Computed values

## Zr<sub>2</sub>MoGe<sub>2</sub>Si<sub>4</sub> (#5), at 6 GPa
DFT-r2SCAN results
R(589 nm): 48.27 %
extinction coefficient at 589 nm: 2.258
193 nm refractive index: 1.938
extinction coefficient at 193 nm: 3.236

## Ti<sub>2</sub>NbMoS<sub>8</sub> (#25)
rev-vdW-DF2 results
R(589 nm): 33.04 %
589 nm refractive index: 3.426
193 nm refractive index: 1.370
extinction coefficient at 193 nm: 1.945

## Hf2FeIn (P4/mmm)
OFR2 results
R(589 nm): 53.51 %
589 nm refractive index: 4.261
extinction coefficient at 589 nm: 2.997
193 nm refractive index: 1.175
extinction coefficient at 193 nm: 2.501

## TiW<sub>2</sub>Mn (#129), -1.2% biaxial strain in the (001) plane
DFT-r2SCAN results
R(589 nm): 55.83 %
589 nm refractive index: 4.086
extinction coefficient at 589 nm: 3.337
193 nm refractive index: 1.343
extinction coefficient at 193 nm: 3.140

## PICl<sub>6</sub> (#113), at 2 GPa
HSE06+D3 results
R(589 nm): 10.37 %
589 nm refractive index: 1.950
extinction coefficient at 589 nm: 0.000
193 nm refractive index: 1.463
extinction coefficient at 193 nm: 0.370

## Na3CrO4 (I-42m)
DFT-PBEsol results
R(589 nm): 9.867 %
589 nm refractive index: 1.916
extinction coefficient at 589 nm: 0.016
193 nm refractive index: 1.831
extinction coefficient at 193 nm: 1.327

## In<sub>3</sub>Al<sub>3</sub>PSb<sub>5</sub> (#25), on the lattice of In3Ga3PSb5
DFT-PBEsol results
R(589 nm): 71.70 %
589 nm refractive index: 3.298
extinction coefficient at 589 nm: 5.305
extinction coefficient at 193 nm: 2.290

## CaIrIn2 (Cmcm), on the lattice of SrIrIn2
DFT-r2SCAN results
R(589 nm): 50.80 %
589 nm refractive index: 2.509
extinction coefficient at 589 nm: 2.844
193 nm refractive index: 1.268
extinction coefficient at 193 nm: 1.889

## AuZn<sub>5</sub> (#65)
DFT (LDA) results
R(589 nm): 85.87 %
589 nm refractive index: 1.129
extinction coefficient at 589 nm: 5.236
193 nm refractive index: 0.626
extinction coefficient at 193 nm: 1.719

## MnGaO3 (P63/mmc)
DFT-r2SCAN results
R(589 nm): 19.08 %
589 nm refractive index: 2.530
extinction coefficient at 589 nm: 0.211
193 nm refractive index: 1.662
extinction coefficient at 193 nm: 0.861

## ScGa2AlN4 (Pmm2)
HSE06+BSE results
R(589 nm): 18.22 %
589 nm refractive index: 2.490

## Bi2Ir2O7 (Fd-3m), +1.5% biaxial strain in the (111) plane, other dimensions held
DFT-PBEsol results
R(589 nm): 19.17 %
589 nm refractive index: 2.497
extinction coefficient at 589 nm: 0.358
193 nm refractive index: 1.690
extinction coefficient at 193 nm: 1.624

## Cu<sub>2</sub>BiSbS<sub>2</sub>H<sub>4</sub> (#38)
DFT-r2SCAN results
R(589 nm): 47.27 %
589 nm refractive index: 4.631
extinction coefficient at 589 nm: 1.850
193 nm refractive index: 1.458
extinction coefficient at 193 nm: 1.854

## Sr3Sc2O7 (I4/mmm)
DFT-PBEsol results
R(589 nm): 1.487 %
589 nm refractive index: 1.147
extinction coefficient at 589 nm: 0.218
193 nm refractive index: 2.359
extinction coefficient at 193 nm: 0.964

## Zr<sub>2</sub>NbB<sub>4</sub> (#71)
DFT-r2SCAN results
R(589 nm): 52.48 %
589 nm refractive index: 3.378
extinction coefficient at 589 nm: 3.044
193 nm refractive index: 2.143
extinction coefficient at 193 nm: 2.050

## Zr<sub>8</sub>SiC<sub>3</sub> (#166), on the lattice of Ti8SiC3
DFT-r2SCAN results
R(589 nm): 51.72 %
589 nm refractive index: 2.904
extinction coefficient at 589 nm: 2.969
193 nm refractive index: 1.875
extinction coefficient at 193 nm: 2.273

## Mg<sub>4</sub>NiPd<sub>2</sub>Ag (#166)
DFT-r2SCAN results
R(589 nm): 69.30 %
589 nm refractive index: 1.367
extinction coefficient at 589 nm: 3.494
193 nm refractive index: 0.984
extinction coefficient at 193 nm: 1.312

## Hf<sub>2</sub>VS<sub>6</sub> (#148), at 2 GPa
OFR2 results
R(589 nm): 35.80 %
589 nm refractive index: 3.217
193 nm refractive index: 2.155
extinction coefficient at 193 nm: 1.514

## face-centered cubic gold, -0.75% biaxial strain in the (111) plane
DFT-PBEsol results
remark: doubtful: two programs disagree under PBEsol
R(589 nm): 65.60 %
589 nm refractive index: 1.034
extinction coefficient at 589 nm: 2.808
193 nm refractive index: 1.595
experiment: unstrained Au (Fm-3m): refractive index 0.19 (at 650 nm, bulk metal)

## PbNbO<sub>3</sub> (#221)
r2SCAN+rVV10 results
R(589 nm): 39.95 %
589 nm refractive index: 0.415
extinction coefficient at 589 nm: 0.873
193 nm refractive index: 2.069
extinction coefficient at 193 nm: 1.374

## Sc<sub>3</sub>TiN<sub>2</sub> (#194), at 6 GPa
DFT-r2SCAN results
R(589 nm): 39.89 %
589 nm refractive index: 2.399
extinction coefficient at 589 nm: 2.100
193 nm refractive index: 1.953
extinction coefficient at 193 nm: 1.517

## zinc-blende tin monotelluride
DFT-PBEsol results
R(589 nm): 31.50 %
589 nm refractive index: 3.153
extinction coefficient at 589 nm: 1.078
193 nm refractive index: 1.012
extinction coefficient at 193 nm: 1.644
experiment: SnTe (rock salt, Fm-3m): refractive index 6.5 (300 K)

## Cd<sub>3</sub>SbBr<sub>3</sub> (#221), -3.6% biaxial strain in the (111) plane
DFT (LDA) results
R(589 nm): 30.45 %
589 nm refractive index: 2.912
extinction coefficient at 589 nm: 1.202
193 nm refractive index: 1.408
extinction coefficient at 193 nm: 1.223

## Sc<sub>3</sub>As<sub>2</sub>Se (#164), +1.5% uniaxial strain along [11-20], other dimensions held
DFT-r2SCAN results
R(589 nm): 32.88 %
589 nm refractive index: 3.108
extinction coefficient at 589 nm: 1.283
193 nm refractive index: 1.859
extinction coefficient at 193 nm: 1.865

## Sr<sub>2</sub>ZrTiO<sub>6</sub> (#123), on the lattice of Ba2ZrTiO6
G0W0+BSE results
R(589 nm): 15.22 %
589 nm refractive index: 2.280

## GeCl<sub>3</sub> (#148), at 4 GPa
PBEsol0 results
remark: doubtful: the result may owe much to the strain of another method's geometry
R(589 nm): 9.192 %
589 nm refractive index: 1.870
193 nm refractive index: 2.235
extinction coefficient at 193 nm: 0.290

## Pd<sub>12</sub>AuGe<sub>3</sub> (#123), on the lattice of Pd12AuSn3
DFT-r2SCAN results
R(589 nm): 66.48 %
589 nm refractive index: 2.909
extinction coefficient at 589 nm: 4.408
193 nm refractive index: 1.169
extinction coefficient at 193 nm: 1.677

## ruthenium monoboride (#187), at 4.5 GPa
DFT-PBEsol results
R(589 nm): 44.54 %
589 nm refractive index: 3.613
extinction coefficient at 589 nm: 2.187
193 nm refractive index: 2.352
extinction coefficient at 193 nm: 2.042

## full-Heusler MnCo<sub>2</sub>Ge, +1.6% biaxial strain in the (001) plane, other dimensions held
DFT-PBEsol results
R(589 nm): 58.86 %
589 nm refractive index: 4.364
extinction coefficient at 589 nm: 3.695
193 nm refractive index: 2.143
extinction coefficient at 193 nm: 1.982

## In<sub>3</sub>PAsSb (#6), -1.2% uniaxial strain along [100]
SOGGA results
R(589 nm): 40.66 %
589 nm refractive index: 3.870
193 nm refractive index: 0.856
extinction coefficient at 193 nm: 2.202

## chalcopyrite copper aluminum sulfide, +2% biaxial strain in the (110) plane
HSE06+BSE results
R(589 nm): 19.47 %
589 nm refractive index: 2.579
experiment: unstrained CuAlS2 (chalcopyrite, I-42d): refractive index 2.4

## Ge8S3Se4Te (P4/mmm)
TM results
R(589 nm): 67.69 %
589 nm refractive index: 5.031
extinction coefficient at 589 nm: 5.089
193 nm refractive index: 1.292
extinction coefficient at 193 nm: 1.634